Within HSE06, the (110) surface of Sc3AuAl2 (space group P4/mmm) (4.8 Å film) is found to have a workfunction of 3.43 eV.
Ca4Ag4Bi3Sb (space group Pm) was studied in PBEsol, where its enthalpy of mixing ΔH_mix from the Pnma end members CaAgSb and CaAgBi equals 1.573 meV/atom.
the CsGaBiH(11-20) surface (space group P3m1) (11.3 Å film) was studied in LDA, where its ionisation energy equals 3.88 eV.
The (10-10) surface of SrMg2Ag2Sn2 (space group R-3m) (6.8 Å film) was studied in SCAN+rVV10, where its workfunction equals 3.92 eV.
Au4Ag3 (space group Immm) was studied in PBEsol, where its θ_D^el equals 191.1 K.
Within HISS, a film, in (100) orientation, of Mg2ScSn3 (about 9 Å thick ({110} on the underlying tetragonal axes)) is found to have a DOS within ~0.2 eV of E_F of 0.444 states/eV per atom.
Within vdW-DF, a neutral calcium vacancy (next to 1 As, 3 Br and 2 P) in Ca4PAsBr2 (space group P2/m) (32-atom cell, from the pure elements) (remark: doubtful: it includes the strain energy of another functional's geometry) is found to have an E_form of 4.38 eV.
A film, in (110) orientation, of LaCN2F (about 13 Å thick (on the ordered crystal's own axes), with H for the outermost F) was studied in HSEsol, where its calculated minimum vertical band gap equals 3.970 eV.
A neutral palladium vacancy (site 3 of 4) in Ca2MnPd9 (space group P4/mmm) (24-atom cell) was studied in optB88-vdW, where its DOS within ~0.4 eV of E_F equals 0.738 states/eV per atom, its spin polarization ratio near the Fermi energy equals -2.32 %, its net spin magnetization integrated over the cell equals 9.258 μ_B and its max. atomic spin moment m_s equals 3.863 μ_B.
A silicon-for-arsenic substitution in Sb2AsS2 (space group C2/m) (1 in 6) was studied in rVV10, where its substitution energy E_sub equals 0.96 eV.
the LiAgSO4(100) surface (space group I-4) (10.1 Å film) was studied in PBEsol, where its conduction band minimum below the vacuum level equals 3.83 eV.
The (10-10) surface of Mo2CrRuN4 (space group P-3m1) (4.9 Å film) was studied in HISS, where its workfunction equals 5.32 eV.
ordered Fe2CuAl1.5Ga1.5 (space group I4/mmm) was studied in BEEF-vdW, where its DOS within ~0.4 eV of E_F equals 0.850 states/eV per atom and its max. atomic spin moment m_s equals 0.000 μ_B.
W2MoGe2Si4 (space group Fmm2) was studied in SevenNet-0 (machine-learned potential), where its average volume per atom equals 14.3 Å³/atom.
the CoPt2Cu(110) surface (space group P4/mmm) (7.6 Å film) was studied in PBEsol, where its workfunction equals 5.22 eV.
Neutral copper at an interstitial site in ordered AlP0.2As0.4Sb0.4 (space group R3m) (40-atom cell, from the pure elements) was studied in r2SCAN, where its E_form equals 1.63 eV.
An isolated sheet of germanium diarsenide (space group Pbam) (1 layer) was studied in rVV10, where its conduction-band effective mass equals 0.19 m_e.
Within PBEsol, a neutral O vacancy (site 2 of 2) in SrLaAs2O8 (space group I-4) (24-atom cell, from the pure elements) is found to have an E_form of -1.18 eV.
BiSbAs2Se2 (space group C2/m) was studied in r2SCAN+D3(BJ), where its average volume per atom equals 27.2 Å³/atom.
the LaPtAuSi2(100) surface (space group P4/nmm) (8.6 Å film) was studied in SCAN+rVV10, where its DOS within ~0.2 eV of E_F equals 0.548 states/eV per atom.
A neutral barium vacancy in barium pentatitanate (space group P21/c) (68-atom cell) was studied in LAK (remark: doubtful), where its net spin magnetization integrated over the cell equals 2 μ_B.
Within LAK, neutral hydrogen at an interstitial site in MgPd2Ga (space group P4/mmm) (32-atom cell) is found to have a DOS within ~0.4 eV of E_F of 0.323 states/eV per atom.
Within HSE06, a nitrogen-for-carbon substitution (next to 3 Hf and 3 Ti) in HfWTi2C4 (space group R-3m) (1 in 16) (remark: doubtful: it includes the strain energy of another functional's geometry) is found to have a substitution energy E_sub of -1.98 eV.
Within rVV10, HfZrVS6 (space group Cm) is found to have a net magnetic moment μ of 0.11 μ_B/atom.
Within HSE06+D3, AsS2 (space group P21) is found to have a calculated maximum gap around the Fermi energy of 2.212 eV and a calculated HOMO-LUMO gap of 2.212 eV.
A neutral iridium vacancy (site 4 of 4) in Nb2CrIr9 (space group P4/mmm) (48-atom cell, from the pure elements) was studied in SevenNet-l3i5 (machine-learned potential), where its E_form equals 2.54 eV.
Within HISS, Y2IrGa3 (space group P63/mmc) is found to have a DOS within ~0.4 eV of E_F of 0.181 states/eV per atom.
Within PBEsol, ordered Ga0.5Al0.5P0.25Sb0.5As0.25 (space group Pmm2) is found to have a B_0 of 63 GPa.
ordered Zr0.5Ti1.5CoGe (space group Pm) was studied in PET-OMat-S (machine-learned potential), where its E_f equals -0.53 eV per atom.
Pt3Ni4 (space group R3m) was studied in r2SCAN, where its cell length a equals 2.675 Å, its cell parameter along the c axis equals 44.32 Å, its mass per unit volume equals 14.87 g cm⁻³, its mean nearest-neighbour distance equals 2.544 Å and its shortest interatomic contact equals 2.460 Å.
Within WC, the AuAg(11-20) surface (space group P-6m2) (7.1 Å film) (remark: doubtful: it includes the strain energy of another functional's geometry) is found to have a surface formation energy of 1.34 J/m².
Neutral antisite cobalt on the hafnium sublattice (8-fold site) in Hf3RhCo2 (space group P4/mmm) (24-atom cell) was studied in PBEsol, where its DOS within ~0.4 eV of E_F equals 0.892 states/eV per atom, its spin polarization ratio near the Fermi energy equals 5.12 %, its net spin magnetization integrated over the cell equals 2.137 μ_B and its max. atomic spin moment m_s equals 1.245 μ_B.